DFT results

crystal; space group; case; functional; remark; result
Cu2Pt7; #162; nickel dopant on a copper site (NiCu), substituted fraction x = 1/6; PBEsol+DMFT; -; "largest lasting moment of a d shell in the paramagnet 0.692 μB; largest instantaneous moment of a d shell 1.079 μB"
Rh5V4(110) slab; #139; t_film = 11.3 Å; PBEsol; -; surface energy 3.1 J/m²
Mg24CSe23; R3; -; r2SCAN; -; "lattice constant a 14.57 Å; lattice constant c 20.24 Å"
GaMoO3(110) slab; #15; t_film = 13.4 Å; HISS; not the ground state; calculated band gap 2.8 eV